## amorphous In-Zn oxide (In:Zn = 1:5), O atom (bonded to 2 In and 2 Zn; 2.97 Å from the defect) at an O vacancy holding two H (charge 0; as two H on metals; the missing O was bonded to 4 Zn; nearest metals Zn at 1.7 Å, Zn at 2.0 Å, Zn at 2.1 Å, Zn at 2.6 Å and In at 3.1 Å)
DFT-r2SCAN results
remark: such values missed their lab check; a learned potential made the glass
NQCC C_Q for ¹⁷O: 2.59 MHz
EFG tensor asymmetry: 0.46

## amorphous In-Ga-O with In:Ga = 1:5, O atom (bonded to 1 In and 2 Ga at 1.91 to 2.13 Å), defect-free, quenched sample 8
HSE06 on r2SCAN geometries results
remark: such values missed their lab check; a learned potential made the glass
NQCC C_Q for ¹⁷O: 6.96 MHz

## a-InGaZnO (In:Ga:Zn = 3:1:1), O atom (bonded to 2 In and 1 Ga at 1.87 to 2.08 Å), defect-free, quenched sample 6
DFT-r2SCAN results
remark: such values missed their lab check; a learned potential made the glass
NQCC C_Q for ¹⁷O: 3.70 MHz
EFG tensor asymmetry: 0.73

## amorphous-phase InGaZnO4, O atom (bonded to 2 In, 1 Ga and 1 Zn; 2.52 Å from the defect) at an O vacancy holding one H (charge -1; as H on metal; the missing O was bonded to 1 In, 2 Ga and 1 Zn; nearest metals Ga at 1.5 Å, Zn at 1.7 Å, In at 2.4 Å, Ga at 2.5 Å and Ga at 2.9 Å)
LAK on r2SCAN geometries results
remark: such values missed their lab check; a learned potential made the glass; it may ionize in a larger cell; metals trap two of the electrons, and in HSE06 such forms are almost never as stable as charge +1; the sign means little, as η is near 1
NQCC C_Q for ¹⁷O: -3.80 MHz

## amorphous Ga-Zn-O with Ga:Zn = 1:2, O atom (bonded to 1 Ga and 3 Zn at 1.84 to 2.14 Å), defect-free, quenched sample 6
DFT-r2SCAN results
remark: such values missed their lab check; a learned potential made the glass
NQCC C_Q for ¹⁷O: 2.45 MHz
EFG tensor asymmetry: 0.71

## a-InGaZnO (In:Ga:Zn = 1:3:6), O atom (bonded to 1 Ga and 2 Zn; 2.89 Å from the defect) at interstitial H (charge -1; as H on metal; nearest metals Zn at 1.6 Å, Zn at 1.7 Å, Zn at 2.9 Å, Zn at 3.1 Å and Zn at 3.2 Å)
DFT-r2SCAN results
remark: such values missed their lab check; a learned potential made the glass; usually not the lowest form at this charge; includes a lasting rearrangement of the glass
NQCC C_Q for ¹⁷O: 4.48 MHz
EFG tensor asymmetry: 0.58

## amorphous In-Ga-Zn oxide (In:Ga:Zn = 1:2:1), O atom (bonded to 1 In, 1 Ga and 1 Zn; 3.20 Å from the defect) at interstitial H (charge -1; as a hydroxyl; nearest metals Zn at 2.2 Å, Ga at 2.2 Å, In at 2.7 Å, Zn at 2.8 Å and Ga at 3.1 Å)
HSE06 on r2SCAN geometries results
remark: such values missed their lab check; a learned potential made the glass; metals trap two of the electrons, and in HSE06 such forms are almost never as stable as charge +1
NQCC C_Q for ¹⁷O: 5.01 MHz

## amorphous In-Zn-O with In:Zn = 1:1, O atom (bonded to 2 In and 1 Zn at 1.95 to 2.09 Å), defect-free, quenched sample 7
DFT-r2SCAN results
remark: such values missed their lab check; a learned potential made the glass
NQCC C_Q for ¹⁷O: 4.25 MHz
EFG tensor asymmetry: 0.62

## a-InGaZnO (In:Ga:Zn = 1:3:2), O atom (bonded to 1 In, 2 Ga and 1 Zn; to 1 In and 2 Ga without the defect; 3.09 Å from the defect) at an O vacancy with one H 2.2 Å away (charge -1; as H on metal; the missing O was bonded to 3 Ga; the metals nearest to the vacant site are Ga at 1.6 Å, Ga at 1.6 Å, Ga at 2.5 Å, Ga at 3.2 Å and Ga at 3.3 Å)
DFT-r2SCAN results
remark: such values missed their lab check; a learned potential made the glass; metals trap two of the electrons, and in HSE06 such forms are almost never as stable as charge +1
NQCC C_Q for ¹⁷O: 3.76 MHz
EFG tensor asymmetry: 0.35

## amorphous Ga-Zn-O with Ga:Zn = 1:5, O atom (bonded to 4 Zn at 1.87 to 2.07 Å), defect-free, quenched sample 4
HSE06 on r2SCAN geometries results
remark: such values missed their lab check; a learned potential made the glass
NQCC C_Q for ¹⁷O: -2.32 MHz

## a-InGaZnO (In:Ga:Zn = 2:1:3), O atom (bonded to 2 In and 2 Zn; 3.63 Å from the defect) at an O vacancy (charge 0; the missing O was bonded to 3 In and 1 Zn; nearest metals In at 1.7 Å, Zn at 1.9 Å, In at 2.5 Å, In at 2.6 Å and In at 3.2 Å)
LAK on r2SCAN geometries results
remark: such values missed their lab check; a learned potential made the glass; includes a lasting rearrangement of the glass
NQCC C_Q for ¹⁷O: -2.81 MHz

## amorphous In-Ga-Zn oxide (In:Ga:Zn = 1:4:1), O atom (bonded to 1 In, 2 Ga and 1 Zn; 2.63 Å from the defect) at interstitial H (charge -1; as H on metal; nearest metals In at 1.7 Å, Ga at 2.6 Å, In at 2.7 Å, Ga at 2.8 Å and Zn at 2.8 Å)
HSE06 on r2SCAN geometries results
remark: such values missed their lab check; a learned potential made the glass; usually not the lowest form at this charge; the sign means little, as η is near 1
NQCC C_Q for ¹⁷O: 3.14 MHz

## amorphous In-Zn-O with In:Zn = 5:1, O atom (of a hydroxyl; neighbours In at 2.22 Å (which has 6 O), In at 2.29 Å (5 O), In at 2.40 Å (6 O); H at 0.972 Å; 0.97 Å from the defect) at interstitial H (charge -1; as a hydroxyl; nearest metals Zn at 2.6 Å, In at 2.6 Å, In at 2.7 Å, In at 2.8 Å and In at 2.8 Å)
HSE06 on r2SCAN geometries results
remark: such values missed their lab check; a learned potential made the glass; it may ionize in a larger cell; metals trap two of the electrons, and in HSE06 such forms are almost never as stable as charge +1; includes a lasting rearrangement of the glass
NQCC C_Q for ¹⁷O: -6.15 MHz
EFG tensor asymmetry: 0.19

## amorphous In-Ga-O with In:Ga = 1:1, O atom (bonded to 3 Ga; 2.98 Å from the defect) at interstitial H (charge +1; as a hydroxyl; nearest metals Ga at 2.5 Å, In at 2.6 Å, Ga at 2.6 Å, Ga at 2.7 Å and In at 2.8 Å)
LAK on r2SCAN geometries results
remark: such values missed their lab check; a learned potential made the glass; includes a lasting rearrangement of the glass
NQCC C_Q for ¹⁷O: 5.01 MHz

## amorphous In-Ga-O with In:Ga = 2:1, O atom (bonded to 2 In and 1 Ga at 1.86 to 2.21 Å), defect-free, quenched sample 5
DFT-r2SCAN results
remark: such values missed their lab check; a learned potential made the glass; the sign means little, as η is near 1
NQCC C_Q for ¹⁷O: 5.33 MHz
EFG tensor asymmetry: 0.90

## amorphous In-Ga-Zn oxide (In:Ga:Zn = 3:1:2), O atom (bonded to 1 In and 3 Zn; 2.91 Å from the defect) at an O vacancy holding one H (charge -1; as H on metal; the missing O was bonded to 1 In and 2 Zn; nearest metals Zn at 1.8 Å, Zn at 2.0 Å, In at 2.1 Å, In at 3.3 Å and Ga at 3.4 Å)
HSE06 on r2SCAN geometries results
remark: such values missed their lab check; a learned potential made the glass; it may ionize in a larger cell; metals trap two of the electrons, and in HSE06 such forms are almost never as stable as charge +1
NQCC C_Q for ¹⁷O: 2.77 MHz

## amorphous In-Ga-Zn oxide (In:Ga:Zn = 1:1:2), O atom (bonded to 2 In and 1 Ga at 1.87 to 2.16 Å), defect-free, quenched sample 8
DFT-r2SCAN results
remark: such values missed their lab check; a learned potential made the glass
NQCC C_Q for ¹⁷O: 5.15 MHz
EFG tensor asymmetry: 0.49

## a-InGaZnO (In:Ga:Zn = 1:1:4), O atom (bonded to 2 Ga and 1 Zn; 3.15 Å from the defect) at interstitial H (charge -1; as a hydroxyl; nearest metals Zn at 2.3 Å, Zn at 2.7 Å, Zn at 2.7 Å, Ga at 2.8 Å and In at 2.8 Å)
LAK on r2SCAN geometries results
remark: such values missed their lab check; a learned potential made the glass; metals trap two of the electrons, and in HSE06 such forms are almost never as stable as charge +1; includes a lasting rearrangement of the glass
NQCC C_Q for ¹⁷O: 4.09 MHz

## amorphous In-Ga-Zn oxide (In:Ga:Zn = 4:1:1), O atom (bonded to 3 In; 3.18 Å from the defect) at interstitial H (charge -1; as H on metal; nearest metals Zn at 1.7 Å, In at 1.8 Å, Ga at 2.8 Å, In at 3.3 Å and In at 3.4 Å)
DFT-r2SCAN results
remark: such values missed their lab check; a learned potential made the glass; usually not the lowest form at this charge
NQCC C_Q for ¹⁷O: 5.48 MHz
EFG tensor asymmetry: 0.77

## amorphous Ga-Zn-O with Ga:Zn = 2:1, O atom (bonded to 1 Ga and 2 Zn; 2.77 Å from the defect) at an O vacancy with one H 3.5 Å away (charge -1; as H on metal; the missing O was bonded to 2 Ga and 1 Zn; the metals nearest to the vacant site are Ga at 1.3 Å, Ga at 1.8 Å, Zn at 2.1 Å, Ga at 3.2 Å and Ga at 3.5 Å)
DFT-r2SCAN results
remark: such values missed their lab check; a learned potential made the glass; metals trap two of the electrons
NQCC C_Q for ¹⁷O: 6.82 MHz
EFG tensor asymmetry: 0.38

## a-InGaZnO (In:Ga:Zn = 3:2:1), O atom (bonded to 2 In and 2 Ga at 1.94 to 2.37 Å), defect-free, quenched sample 3
HSE06 on r2SCAN geometries results
remark: such values missed their lab check; a learned potential made the glass
NQCC C_Q for ¹⁷O: -3.06 MHz

## amorphous Ga-Zn-O with Ga:Zn = 1:1, O atom (bonded to 1 Ga and 2 Zn; 2.75 Å from the defect) at an O vacancy (charge +2; the missing O was bonded to 1 Ga and 2 Zn; nearest metals Zn at 1.9 Å, Ga at 2.4 Å, Zn at 2.4 Å, Ga at 2.7 Å and Zn at 2.8 Å)
DFT-r2SCAN results
remark: such values missed their lab check; a learned potential made the glass
NQCC C_Q for ¹⁷O: 5.15 MHz
EFG tensor asymmetry: 0.40

## amorphous Ga-Zn oxide (Ga:Zn = 5:1), O atom (bonded to 2 Ga and 1 Zn; 2.77 Å from the defect) at an O vacancy holding one H (charge -1; as H on metal; the missing O was bonded to 3 Ga; nearest metals Ga at 1.5 Å, Ga at 1.5 Å, Ga at 1.8 Å, Ga at 3.3 Å and Ga at 3.5 Å)
LAK on r2SCAN geometries results
remark: such values missed their lab check; a learned potential made the glass; metals trap two of the electrons
NQCC C_Q for ¹⁷O: 5.08 MHz

## a-InGaZnO (In:Ga:Zn = 5:1:6), O atom (bonded to 2 In and 2 Zn; 2.75 Å from the defect) at an O vacancy (charge 0; the missing O was bonded to 1 In and 3 Zn; nearest metals In at 1.8 Å, Zn at 1.9 Å, Zn at 2.1 Å, Zn at 2.7 Å and Zn at 3.7 Å)
DFT-r2SCAN results
remark: such values missed their lab check; a learned potential made the glass
NQCC C_Q for ¹⁷O: -1.94 MHz
EFG tensor asymmetry: 0.87